First-principles data

At the r2SCAN level, Sc4InSiC2 (P-6m2) shows a permittivity at 633 nm (ε1) of -3.3 and a permittivity at 633 nm (ε2) of 14.

According to r2SCAN, Ba$_3$AlSn$_2$O$_9$ (P$\bar{3}$m1) has a permittivity at 633 nm (ε1) of 2.7 and a permittivity at 633 nm (ε2) of 0.16.

At the r2SCAN level, AcAg2Zn3 (P6/mmm) shows a permittivity at 633 nm (ε1) of -6.1 and a permittivity at 633 nm (ε2) of 19.

At the r2SCAN level, SrY$_4$S$_5$ (C2/m) shows a permittivity at 633 nm (ε1) of -5.8 and a permittivity at 633 nm (ε2) of 2.3.

At the r2SCAN level, MgPtAu (Cmcm) shows a permittivity at 633 nm (ε1) of -9.0 and a permittivity at 633 nm (ε2) of 20.

At the r2SCAN level, FeCo6Ga (P-6m2) shows a permittivity at 633 nm (ε1) of -6.5 and a permittivity at 633 nm (ε2) of 26.

At the r²SCAN+rVV10 level, Cu$_2$SbTe$_2$ (P6$_3$/mmc) shows a permittivity at 633 nm (ε1) of -10 and a permittivity at 633 nm (ε2) of 24.

According to r2SCAN, Rh$_7$Pt$_5$ (C2/m) has a permittivity at 633 nm (ε1) of -33 and a permittivity at 633 nm (ε2) of 28.

At the r2SCAN level, Y$_6$Pt$_5$Au (Cmmm) shows a permittivity at 633 nm (ε1) of -2.4 and a permittivity at 633 nm (ε2) of 9.6.

At the r2SCAN level, HfGa$_2$Ge (I4/mmm) shows a permittivity at 633 nm (ε1) of -0.21 and a permittivity at 633 nm (ε2) of 36.

At the r2SCAN level, ScCrAs2 (R-3m) shows a permittivity at 633 nm (ε1) of 9.2 and a permittivity at 633 nm (ε2) of 16.

According to r2SCAN, TmNiGa$_4$ (Cmcm) has a permittivity at 633 nm (ε1) of -3.2 and a permittivity at 633 nm (ε2) of 29.